Ta2NbVN4 (Cm), neutral V-on-Ta antisite (site 1 of 2), 24-atom cell, from the pure elements by MACE-MPA-0 (machine-learned potential) → defect formation energy 0.5 eV